DFT results

reaction IrH(CO)$_2$⁺(g) → IrH(CO)(g) + CO⁺(g) by ωB97M-V//ωB97X-D3(BJ) (remark: not checked against measurements) → dissociation energy (T = 0 K) 8.30 eV
reaction Rh(C2H4)2(acac)* + O* → Rh(CH3C(O)CHC(CH2)O)(C2H4)2* + OH* on Rh(211), acac: acetylacetonate by RPBE//rev-vdW-DF2 → energy barrier measured from the isolated adsorbed reactants 1.05 eV
amorphous SiO2 with 4.1 OH per nm², reaction C5H9O2* + H* → tBuCOOH at a full inhibitor layer of pivalic acid (bound by tBuCOOH + OH* → C5H9O2* + H2O; 2.8 per nm²), 1.45 nm² cell by r2SCAN+rVV10 (remark: this method missed its lab check on layers' densities and losses; an approximate top, which may be no true saddle; an unconfirmed saddle; one patch of a glass that a learned potential made; the saddle covers only part of the step; the slab has a lower form) → E$_a$ 1.29 eV
two-atom system of uncharged Br and Bi in free space, lowest state found, E(AB) − E(A) − E(B) by scalar-relativistic Hartree-Fock (remark: not checked against measurements) → interatomic potential energy U(r) at r = 0.8 Å 678.4 eV, interatomic potential energy U(r) at r = 0.9 Å 421.4 eV, interatomic potential energy U(r) at r = 1 Å 267.6 eV